Relaxed structures from a DFT study of N on As's site next to a vacancy of As in GaAs (F-43m)

They can include metastable forms, forms that only their symmetry keeps from distorting, and reference structures, such as a clean host or a free molecule. Many lattices were held, and may come from another functional. Learned potentials proposed many of the starting structures, and made any amorphous part.

A supercell with the defect (30 As, 32 Ga and 1 N atoms, charge +1), relaxed in r2SCAN:
63
Lattice="0 0 -11.3358 11.3362 0 0 0 -11.3362 0" pbc="T T T"
Ga 2.869 -8.48 -11.288
Ga 8.49 -8.488 -11.33
Ga 3.362 -3.362 -11.293
Ga 8.52 -2.794 -11.315
As 10.056 -1.356 -10.07
As 1.42 -9.942 -9.98
As 1.49 -4.278 -9.983
As 7.06 -4.241 -9.973
As 4.272 -1.478 -9.995
As 7.087 -9.935 -9.931
As 9.932 -7.083 -9.929
As 4.287 -7.015 -9.946
Ga 0.031 -2.783 -8.572
Ga 8.558 -0.008 -8.563
Ga 0.001 -8.525 -8.525
Ga 5.68 -8.504 -8.511
Ga 2.87 -5.675 -8.466
Ga 8.494 -5.671 -8.525
Ga 5.683 -2.856 -8.491
Ga 2.803 -0.028 -8.543
As 4.236 -9.948 -7.078
As 9.92 -9.926 -7.099
As 1.43 -7.097 -7.082
As 7.086 -7.085 -7.087
As 9.938 -4.224 -7.112
As 1.429 -1.43 -7.082
As 7.062 -1.396 -7.094
As 4.255 -4.231 -7.039
Ga 0.019 -11.315 -5.684
Ga 8.491 -8.516 -5.68
Ga 0.02 -5.656 -5.658
Ga 5.678 -5.68 -5.651
Ga 8.443 -2.843 -5.675
Ga 2.839 -8.495 -5.616
Ga 2.837 -2.801 -5.61
Ga 5.595 -0.049 -5.572
As 9.904 -7.06 -4.275
As 9.885 -1.384 -4.283
As 1.41 -9.934 -4.212
As 7.06 -9.934 -4.25
As 4.253 -7.026 -4.181
As 7.008 -4.239 -4.184
As 1.515 -4.255 -4.142
As 4.098 -1.448 -4.008
Ga 11.167 -2.957 -2.987
Ga 0 -8.454 -2.87
Ga 8.479 -5.667 -2.859
Ga 5.629 -8.534 -2.841
Ga 8.456 -0.013 -2.821
Ga 3.066 -5.506 -2.576
Ga 5.45 -3.042 -2.614
Ga 2.506 -0.063 -2.536
As 4.195 -9.945 -1.394
As 9.921 -9.902 -1.443
As 1.502 -7.06 -1.419
As 7.038 -7.068 -1.437
N 4.324 -4.33 -1.377
As 9.918 -4.263 -1.378
As 7.032 -1.499 -1.421
Ga 0.257 -0.04 -0.338
Ga 5.569 -5.543 -0.179
Ga 0.045 -5.71 -0.022
Ga 5.684 -0.008 -0.036

A supercell with the defect (30 As, 32 Ga and 1 N atoms, charge +1), relaxed in HSE06:
63
Lattice="0 0 -11.3358 11.3362 0 0 0 -11.3362 0" pbc="T T T"
Ga 2.873 -8.477 -11.286
Ga 8.493 -8.491 -11.332
Ga 3.362 -3.363 -11.295
Ga 8.519 -2.789 -11.313
As 10.064 -1.351 -10.078
As 1.422 -9.941 -9.981
As 1.493 -4.279 -9.983
As 7.058 -4.24 -9.976
As 4.271 -1.48 -9.997
As 7.087 -9.935 -9.931
As 9.932 -7.084 -9.929
As 4.291 -7.01 -9.947
Ga 0.031 -2.784 -8.575
Ga 8.56 -0.009 -8.564
Ga 0.003 -8.527 -8.526
Ga 5.68 -8.504 -8.51
Ga 2.873 -5.675 -8.464
Ga 8.494 -5.67 -8.526
Ga 5.683 -2.855 -8.491
Ga 2.803 -0.029 -8.544
As 4.236 -9.948 -7.078
As 9.921 -9.926 -7.098
As 1.432 -7.099 -7.083
As 7.086 -7.084 -7.087
As 9.938 -4.222 -7.114
As 1.428 -1.431 -7.084
As 7.062 -1.395 -7.093
As 4.255 -4.229 -7.038
Ga 0.021 -11.316 -5.683
Ga 8.492 -8.516 -5.679
Ga 0.021 -5.658 -5.663
Ga 8.442 -2.842 -5.673
Ga 2.839 -8.496 -5.615
Ga 5.678 -5.678 -5.65
Ga 2.837 -2.798 -5.61
Ga 5.591 -0.051 -5.569
As 7.059 -9.934 -4.25
As 9.904 -7.058 -4.276
As 9.885 -1.383 -4.282
As 1.411 -9.936 -4.211
As 4.251 -7.023 -4.179
As 7.004 -4.235 -4.18
As 1.519 -4.261 -4.144
As 4.09 -1.445 -3.999
Ga 11.153 -2.98 -3
Ga 0.001 -8.452 -2.874
Ga 8.476 -5.669 -2.858
Ga 5.627 -8.537 -2.84
Ga 8.455 -0.013 -2.819
Ga 3.07 -5.502 -2.569
Ga 5.442 -3.044 -2.609
Ga 2.492 -0.061 -2.521
As 4.193 -9.946 -1.393
As 9.924 -9.902 -1.446
As 1.505 -7.059 -1.42
As 7.037 -7.07 -1.437
N 4.32 -4.326 -1.373
As 9.914 -4.268 -1.373
As 7.029 -1.5 -1.423
Ga 0.272 -0.037 -0.35
Ga 5.569 -5.538 -0.187
Ga 0.048 -5.713 -0.02
Ga 5.684 -0.008 -0.036

A supercell with the defect (30 As, 32 Ga and 1 N atoms, charge +1), relaxed in PBEsol:
63
Lattice="0 0 -11.3358 11.3362 0 0 0 -11.3362 0" pbc="T T T"
Ga 2.868 -8.48 -11.284
Ga 8.487 -8.488 -11.329
Ga 3.373 -3.375 -11.288
Ga 8.519 -2.793 -11.314
As 10.053 -1.35 -10.072
As 1.411 -9.945 -9.986
As 1.492 -4.284 -9.977
As 7.056 -4.241 -9.976
As 4.274 -1.478 -9.996
As 7.083 -9.938 -9.932
As 9.932 -7.083 -9.93
As 4.289 -7.012 -9.948
Ga 0.03 -2.785 -8.575
Ga 8.555 -0.007 -8.56
Ga 5.678 -8.505 -8.511
Ga 11.334 -8.525 -8.525
Ga 2.875 -5.675 -8.461
Ga 8.494 -5.67 -8.525
Ga 5.681 -2.858 -8.491
Ga 2.798 -0.031 -8.549
As 4.234 -9.952 -7.082
As 9.918 -9.926 -7.097
As 1.429 -7.098 -7.083
As 7.086 -7.086 -7.089
As 9.939 -4.224 -7.112
As 1.428 -1.433 -7.084
As 7.061 -1.396 -7.095
As 4.256 -4.23 -7.035
Ga 0.018 -11.318 -5.685
Ga 8.492 -8.513 -5.678
Ga 0.024 -5.652 -5.654
Ga 5.681 -5.68 -5.65
Ga 8.444 -2.844 -5.672
Ga 2.841 -8.496 -5.619
Ga 2.835 -2.801 -5.607
Ga 5.594 -0.05 -5.572
As 7.058 -9.932 -4.252
As 9.906 -7.058 -4.273
As 9.886 -1.384 -4.283
As 1.411 -9.936 -4.216
As 4.251 -7.024 -4.182
As 7.007 -4.237 -4.18
As 1.517 -4.254 -4.135
As 4.098 -1.445 -4.006
Ga 11.189 -2.931 -2.963
Ga 0.002 -8.456 -2.87
Ga 8.486 -5.661 -2.856
Ga 5.626 -8.536 -2.844
Ga 8.455 -0.014 -2.824
Ga 3.073 -5.501 -2.57
Ga 5.443 -3.05 -2.608
Ga 2.508 -0.066 -2.545
As 4.19 -9.946 -1.395
As 9.917 -9.901 -1.443
As 1.507 -7.063 -1.422
As 7.036 -7.067 -1.44
N 4.326 -4.333 -1.381
As 9.923 -4.259 -1.373
As 7.03 -1.504 -1.428
Ga 0.249 -0.048 -0.344
Ga 5.566 -5.537 -0.189
Ga 0.049 -5.713 -0.023
Ga 5.685 -0.011 -0.042

A supercell with the defect (30 As, 32 Ga and 1 N atoms, charge +1), relaxed in RPBE:
63
Lattice="0 0 -11.3358 11.3362 0 0 0 -11.3362 0" pbc="T T T"
Ga 2.866 -8.492 -11.283
Ga 8.498 -8.495 -11.328
Ga 3.339 -3.342 -11.31
Ga 8.518 -2.793 -11.307
As 10.068 -1.348 -10.085
As 1.395 -9.967 -10.005
As 1.479 -4.274 -9.989
As 7.051 -4.241 -9.973
As 4.256 -1.463 -10.006
As 7.083 -9.941 -9.935
As 9.932 -7.077 -9.928
As 4.287 -7.016 -9.948
Ga 0.028 -2.783 -8.576
Ga 8.561 -0.009 -8.567
Ga 5.675 -8.507 -8.512
Ga 11.332 -8.531 -8.533
Ga 2.867 -5.671 -8.468
Ga 8.491 -5.663 -8.523
Ga 5.67 -2.848 -8.497
Ga 2.789 -0.026 -8.548
As 4.234 -9.955 -7.083
As 9.92 -9.928 -7.097
As 1.429 -7.103 -7.081
As 7.087 -7.086 -7.089
As 9.942 -4.219 -7.11
As 1.429 -1.437 -7.079
As 7.064 -1.396 -7.093
As 4.252 -4.228 -7.038
Ga 0.025 -11.312 -5.68
Ga 8.492 -8.513 -5.677
Ga 5.683 -5.676 -5.654
Ga 8.455 -2.84 -5.664
Ga 2.849 -8.498 -5.614
Ga 0.026 -5.643 -5.649
Ga 2.836 -2.806 -5.602
Ga 5.586 -0.055 -5.567
As 7.057 -9.934 -4.252
As 9.908 -7.058 -4.273
As 9.9 -1.377 -4.271
As 1.43 -9.951 -4.201
As 4.249 -7.017 -4.181
As 7.008 -4.229 -4.182
As 1.511 -4.245 -4.118
As 4.09 -1.445 -3.994
Ga 0.003 -8.465 -2.873
Ga 8.491 -5.652 -2.857
Ga 11.244 -2.861 -2.899
Ga 5.618 -8.541 -2.846
Ga 8.461 -0.007 -2.819
Ga 3.061 -5.502 -2.574
Ga 5.445 -3.043 -2.614
Ga 2.461 -0.123 -2.505
As 4.172 -9.964 -1.407
As 9.94 -9.921 -1.431
As 1.505 -7.071 -1.426
As 7.043 -7.074 -1.439
N 4.319 -4.327 -1.384
As 9.931 -4.243 -1.372
As 7.034 -1.505 -1.433
Ga 0.295 -0.113 -0.398
Ga 5.567 -5.542 -0.185
Ga 5.683 -0.007 -0.052
Ga 0.044 -5.715 -0.033
